DFT results

| Compound | Space group | Case | Theory | Heat of solution of B on Cu's site [eV] | Heat of solution of B on Cu's site at saturation [eV] | Change of volume by one atom of B on Cu's site [Å³] |
|---|---|---|---|---|---|---|
| Cu<sub>7</sub>Ag | Fm-3m | dilute B impurity | r2SCAN | 1.93 | 1.93 | -1.4 |